{"formula": "Ti4Ag3", "sg": "I4/mmm, #139", "xc": "DFT-r2SCAN", "bulk modulus [GPa]": 116}
{"formula": "NbTeI3", "sg": "P2/c", "xc": "r2SCAN+rVV10", "bulk modulus [GPa]": 16}
{"formula": "CaMg2In5", "sg": "I4/mmm", "xc": "DFT-r2SCAN", "bulk modulus [GPa]": 44}
{"formula": "zinc germanium arsenide (ZnGeAs2)", "sg": "R3m, #160", "xc": "DFT-r2SCAN", "bulk modulus [GPa]": 65}
{"formula": "BaZnGa", "sg": "C2/m, #12", "xc": "DFT-r2SCAN", "bulk modulus [GPa]": 32}
{"formula": "Ti4Co3", "sg": "R-3, #148", "xc": "DFT-r2SCAN", "bulk modulus [GPa]": 136}
{"formula": "Rb2CuVS4", "sg": "Fddd, #70", "xc": "r2SCAN+rVV10", "bulk modulus [GPa]": 25}
{"formula": "Ba8RhPt3", "sg": "R-3m, #166", "xc": "r2SCAN+rVV10", "bulk modulus [GPa]": 15}